CdTe (dopant: P, doping density: 10^16.5/cm³, growth: 700 °C at anion share 0.6) by HSE (33% exact exchange) defect energies in mass action -> log10 of the holes per cm³ 16.50, supersaturation -0.259 eV
GaAs (dopant: Be, doping density: 10^19.62/cm³, growth: 725 °C at anion share 0.6) by VASP (PBEsol with hybrid band edges) -> log10 of the holes per cm³ 19.62, log10 of the compensating charge per cm³ 17.04, supersaturation -0.151 eV
SnSe (dopant: Na, doping density: 10^20.4/cm³, growth: 500 °C at anion share 1) by VASP (PBEsol with hybrid band edges) -> log10 of the holes per cm³ 20.40, acceptor level 0.00163 eV, log10 of the compensating charge per cm³ 17.8, supersaturation 0.149 eV
niobium-doped WS₂ with a dopant concentration of 10^20.4 cm⁻³, annealed at 425 °C after growth at 600 °C, an anion share of 0.3 and a hydrogen partial pressure of 10^−3.5 bar by VASP (PBEsol with hybrid band edges) (remark: hydrogen from H2 or its compound with the anion, whichever gives it the lower chemical potential) -> log10 of the holes per cm³ 19.84, supersaturation 0.354 eV